## kesterite ZnAg$_{2}$GeS$_{4}$
HSE06 results
calculated E$_{g}$: 2.19 eV
experimental value: ZnAg2GeS4 (tetragonal, I-42m): band gap 2.5 eV